First-principles data

## cubic In₂O₃, V_In, charge +1, spin 1, on the In site with 6 O at a mean 2.19 Å, about C1 symmetry, nucleus: In with 6 O at 2.12 to 2.47 Å, 4.17 Å from the atom with the most spin, mean of 2 alike
PBEsol on HSE06 geometries results
remark: a lower, rearranged state exists; the state is in doubt; the isotropic part lacks core polarization
¹¹⁵In isotropic hyperfine constant: -18.6 MHz
axial hyperfine parameter b for indium-115 (with A∥ = a + 2b): 0.41 MHz

## InGaZnO₄ [P2/m, no. 10], Li_Zn, Ga and Zn ordered in rows, charge 0, spin 1/2, about C1 symmetry, nucleus: In with 6 O at 2.14 to 2.26 Å, 3.11 Å from the atom with the most spin
DD-PBE0 on HSE06 geometries results
remark: the isotropic part lacks core polarization
¹¹⁵In isotropic hyperfine constant: -15.0 MHz
axial hyperfine parameter b for indium-115 (with A∥ = a + 2b): -0.52 MHz